Calculated properties

SiCH3* on Mo(110)
functional: RPBE//rev-vdW-DF2
remark: the same calculation in rev-vdW-DF2 missed its lab check
formation energy taking CH4(g), SiH4(g) and H2(g) as reference states: -0.90 eV

an interstitial N2 molecule in amorphous In-Ga-Zn oxide (In:Ga:Zn = 4:2:3), at a site beside a void where it rests at charge 0 as an N2 molecule, with N bonded to no metal, and N bonded to no metal, Fermi level at the conduction band minimum, against N2 gas
functional: HSE06 hybrid DFT
remark: a learned potential made the glass; not checked against measurements; without dispersion; one site in one model
energy of formation for charge state 0: 1.83 eV

SiH2SiH2 on the Si-terminated (111) surface of C54-phase TiSi2
functional: optB88-vdW//rev-vdW-DF2
remark: the same calculation in rev-vdW-DF2 missed its lab check
reaction energy of formation from gaseous SiH4 and gaseous H2: -0.42 eV

one N atom replacing one O atom in a-InGaZnO4 cooled at a rate of 270 K ps⁻¹, at an O site originally bonded to Ga at 1.87 Å, Ga at 1.92 Å, In at 2.18 Å, Zn at 2.22 Å, Fermi level at the conduction band minimum, against ½N2 and ½O2
functional: HSE06 (relaxed in HSE06)
remark: a learned potential made the glass; not checked against measurements, and a related check on crystals missed; one site in one model; may include the glass's own relaxation
energy of formation for charge state 0: 4.83 eV
energy of formation for charge state -1: 3.83 eV

adsorbed SiOCH3 on Si-terminated TaSi2(10-12)
functional: rev-vdW-DF2
remark: this method missed its lab check
reaction energy of formation from gaseous CH4, H2O, SiH4 and H2: -0.38 eV

O* on Rh(111) with 6.0 pre-adsorbed O* per nm², 1.01 nm² cell
functional: rev-vdW-DF2
remark: this method missed its lab check on clean surfaces
reaction energy of formation from gaseous H2O and gaseous H2: 0.76 eV
ΔΔE_ads vs. clean surface (positive = weaker binding): 0.55 eV

cyclic C(CC)CCC(CH2)CHCH adsorbed on the Ru(10-15) surface
functional: RPBE//rev-vdW-DF2
remark: the same calculation in rev-vdW-DF2 missed its lab check
reaction energy of formation from gaseous CH4 and gaseous H2: 11.46 eV

SiHI on Si/Ti-terminated Ti5Si3(0001)
functional: rev-vdW-DF2
remark: this method missed its lab check; the program warned about an electronic state
formation energy taking SiH4(g), HI(g) and H2(g) as reference states: -2.80 eV

one added water molecule (whole or as two hydroxyls) in amorphous In-Ga-Zn oxide (In:Ga:Zn = 2:1:1), mean over sites beside voids, Fermi level at the conduction band minimum, against water vapour
functional: HISS
remark: a learned potential made the glass; not checked against measurements, and a related check on crystals missed; without dispersion
formation energy (charge 0, as two hydroxyls): -1.08 eV
formation energy (charge 0, as a whole molecule): -0.48 eV

CH2C(O)CHCHCHCH* on Ir(211)
functional: optB88-vdW//rev-vdW-DF2
remark: the same calculation in rev-vdW-DF2 missed its lab check
formation energy taking CH4(g), H2O(g) and H2(g) as reference states: 4.29 eV

Mo(NH3)Br4 on Mo/N-terminated β-Mo2N(001)
functional: r2SCAN+rVV10//rev-vdW-DF2
remark: the same calculation in rev-vdW-DF2 missed its lab check; may include the slab's own magnetism
formation energy referenced to solid Mo and gas-phase HBr, NH3 and H2: -8.81 eV

NiH(tmeda)Cl adsorbed on Ni(111), tmeda: tetramethylethylenediamine
functional: rev-vdW-DF2
remark: this method missed its lab check; some starts fell apart, so it may be short-lived
formation energy relative to Ni(s), CH4(g), NH3(g), HCl(g) and H2(g): 2.56 eV

CH3NCH on Co/Si-terminated CoSi2(110)
functional: optB88-vdW//rev-vdW-DF2
remark: the same calculation in rev-vdW-DF2 missed its lab check
formation energy taking CH4(g), NH3(g) and H2(g) as reference states: 1.50 eV

interstitial O2 in a-InGaZnO with In:Ga:Zn = 3:2:1, at a site beside a void where it rests at charge 0 as a triplet O2 molecule, with O bonded to In at 2.50 Å, and O bonded to no metal, Fermi level at the conduction band minimum, against O2 gas
functional: HSE06 hybrid DFT
remark: a learned potential made the glass; not checked against measurements, and a related check on crystals missed; without dispersion; one site in one model
energy of formation for charge state 0: 1.73 eV
energy of formation for charge state -1: 0.62 eV
energy of formation for charge state -2: 0.18 eV

chain-C6 adsorbed on Co/Si-terminated CoSi(100), chain-C6: a chain of bare carbon atoms
functional: optB88-vdW//rev-vdW-DF2
remark: the same calculation in rev-vdW-DF2 missed its lab check
reaction energy of formation from gaseous CH4 and gaseous H2: 11.29 eV

SiH2I adsorbed on Ru/Si-terminated CsCl-type RuSi(110) precovered with 6.2 CO per nm², 0.97 nm² cell
functional: rev-vdW-DF2
remark: this method missed its lab check on clean surfaces
formation energy taking SiH4(g), HI(g) and H2(g) as reference states: -1.91 eV
ΔΔE_ads vs. clean surface (positive = weaker binding): 0.40 eV